First-principles data

compound, space group, method, transverse sound velocity vt of the polycrystalline aggregate [km/s], θD^el [K]
BaLaMnO4, I4mm, DFT (PBEsol), 2.865, 396.8
TiNbZr4Zn6, I4/mmm, HSE06 hybrid DFT, 2.531, 324.9
MgZnGeO4, Imma, DFT (PBEsol), 3.981, 609.8
Hg6Se4TeS, Cm, Stillinger-Weber (force field), 1.497, 163.9
In3BAs3Sb, Pmm2, DFT (PBEsol), 2.031, 231.2
K4Ca2Cd2Bi3Sb, Fmm2, HISS, 1.658, 165.5
Zr3Mn3Co3SiGe2, Imm2, MACE-MPA-0 (machine-learned potential), 2.829, 390.7
Mg4GeSe5, I4/m, r2SCAN meta-GGA, 3.139, 375.0
BaSrAg2Ge6, Amm2, PET-OMAD-S (machine-learned potential), 1.964, 234.0
BaSrZn4O6, C2/m, rigid-ion Morse (force field), 2.949, 422.1
Ta2CrMnCo2, C2/m, SevenNet-0 (machine-learned potential), 1.929, 275.2
Na2YBiTeSe3, Pm, DFT (PBEsol), 2.009, 220.9
Ca3YLu2Rh6, Cmmm, PET-OMAD-S (machine-learned potential), 2.049, 256.5
LuTaN2O, Pmc21, DFT (PBEsol), 2.950, 424.1
In6As2Se3S, C2, DFT (PBEsol), 2.186, 254.7
Ti4Ir3PtGe4, P-43m, PET-OMAD-S (machine-learned potential), 1.737, 227.4
Cs2PtP2, Cmcm, DFT-LDA, 1.421, 153.3
Zr8Se3S, Imm2, PET-MAD-S 1.6 (machine-learned potential), 2.553, 305.3
Be2HgZnTe4, Pmm2, DFT (PBEsol), 2.049, 228.8
CaLa3Cd4Si4, C2/m, DFT (PBEsol), 2.480, 285.5
MgMnPt2, Pmmm, DFT (PBEsol), 2.367, 321.2
MgZn2S2Te, Imm2, DFT (PBEsol), 2.319, 271.7
Ba2TcH7, Cm, HSE06 hybrid DFT, 1.810, 249.6
BaCa3Zn4Ge4, C2/m, PET-OMat-S (machine-learned potential), 2.440, 279.8